Calculated properties

InGa2P3 [R3]
functional: GFN1-xTB (tight binding)
volume: 23 Å³/atom

MnAlO3 [P-1]
functional: DFT (PBE)
volume: 10 Å³/atom